First-principles data

Q: What does r²SCAN give for Nd4Si2PO8Cl in P2_1/m, no. 11?
A: The volume is 15.4 Å³ per atom.

Q: What does PBEsol give for PbTc2Mo7 in Cmcm, no. 63?
A: The volume is 16.4 Å³ per atom.

Task: estimate the B3LYP result for ZnCdO2 in P3m1, no. 156.
Answer: volume 14.5 Å³ per atom

Task: estimate the r²SCAN result for Mo9K2N12 in P-31m, no. 162.
Answer: volume 11.6 Å³ per atom

Q: What does r²SCAN give for Pt6Si2P in I4/mmm, no. 139?
A: The volume is 15.5 Å³ per atom.

Task: estimate the r2SCAN+rVV10 result for TiNaS4 in P2_1/c, no. 14.
Answer: volume 20.7 Å³ per atom

Task: estimate the r²SCAN result for Al9Ir9Ba2 in P4/nmm, no. 129.
Answer: volume 17.1 Å³ per atom

Task: estimate the r2SCAN+rVV10 result for Be3Mg2Te5 in P2_1, no. 4.
Answer: volume 26.4 Å³ per atom